ZnO (wurtzite), Mn content 4.17% of cation sites, stress-free, one quasi-random Zn46Mn2O48 cell
functional: DFT-LDA
remark: not checked against measurements
lattice constant a: 3.191 Å
lattice constant c: 5.162 Å

orthorhombic Pca2_1 Hf0.5Zr0.5O2:Sr (3.12% of cation sites) with compensating vacancies on 1.56% and additional uncompensated vacancies on 3.12% of the O sites, stress-free, one quasi-random Zr16Hf15SrO61 cell
functional: r2SCAN meta-GGA
remark: not checked against measurements
lattice constant a: 5.253 Å
lattice constant b: 5.062 Å
lattice constant c: 5.099 Å

Ga2O3 [R-3c], corundum-type structure
functional: r2SCAN meta-GGA
lattice constant a: 4.994 Å
lattice constant c: 13.461 Å
measured: a = 4.979, c = 13.429 Å (α (corundum type), 297 K, X-ray diffraction)

HfO2:Pr (Pca2₁, 18.8% cation-site substitution, 4.69% of O sites vacant for charge balance), stress-free, one quasi-random Hf26Pr6O61 cell
functional: r²SCAN+rVV10
remark: not checked against measurements; the polar phase is strongly distorted
lattice constant a: 5.273 Å
lattice constant b: 5.124 Å
lattice constant c: 5.170 Å

Li/Hf co-doped zinc-blende GaN (2.08% Li and 4.17% Hf, as fractions of cation sites), stress-free, one quasi-random Ga45Hf2LiN48 cell
functional: DFT (PBEsol)
remark: not checked against measurements
lattice constant a: 4.518 Å

layered hexagonal (held flat) AlN with Ca on 16.7% of the cation sites and Si on 16.7% of the cation sites, clamped to the wurtzite phase's (0001) plane at +1% biaxial strain, one quasi-random Al32Ca8Si8N48 cell
functional: r²SCAN+rVV10
remark: not checked against measurements
lattice constant a: 3.212 Å
lattice constant c: 4.606 Å

indium-doped wurtzite ZnO (8.33% of the cation sites) with 4.17% compensating cation vacancies, stress-free, one quasi-random Zn42In4O48 cell
functional: r2SCAN meta-GGA
remark: not checked against measurements
lattice constant a: 3.277 Å
lattice constant c: 5.189 Å

rutile TiO2 supercell of 12 formula units containing 1 titanium vacancy and 4 V substituting for Ti, lowest arrangement found, stress-free, space group P1, the ideal rutile cell's axes a ≤ b
functional: r²SCAN+rVV10
remark: not checked against measurements; another form of the cell is lower in this method
lattice constant a: 4.581 Å
lattice constant b: 4.581 Å
lattice constant c: 2.920 Å
volume per formula unit: 30.64 Å³
largest deviation of a cell angle from 90°: 0.1 degrees

layered hexagonal AlN alloyed with Zn and Hf (8.33% and 8.33% of the cation sublattice, respectively), flat layers imposed, clamped to the wurtzite phase's (0001) plane at +2% biaxial strain, one quasi-random Al40Zn4Hf4N48 cell
functional: r²SCAN+rVV10
remark: not checked against measurements
lattice constant a: 3.225 Å
lattice constant c: 4.415 Å

La-doped layered hexagonal ZnO with charge-compensating cation vacancies (La on 12.5%, vacancies on 6.25% of cation sites), layers held flat, stress-free, one quasi-random Zn39La6O48 cell
functional: r²SCAN+rVV10
remark: not checked against measurements
lattice constant a: 3.451 Å
lattice constant c: 4.633 Å

wurtzite GaN with 8.33% Sr and 8.33% Zr on the cation sublattice, stress-free, one quasi-random Ga40Sr4Zr4N48 cell
functional: HSE06 hybrid DFT
remark: not checked against measurements
lattice constant a: 3.288 Å
lattice constant c: 5.263 Å

perovskite-phase BaTiO3 with Ca occupying 2 of the Ba sites and Zr occupying 2 of the Ti sites in 8 formula units, one quasi-random cell, stress-free, space group Cm, pseudocubic axes a ≤ b ≤ c
functional: DFT-LDA
remark: not checked against measurements
lattice constant a: 3.945 Å
lattice constant b: 3.945 Å
lattice constant c: 4.055 Å
volume per formula unit: 63.12 Å³
mean bond angle at the anions that join octahedra: 169.7 degrees
largest deviation of a cell angle from 90°: 0.2 degrees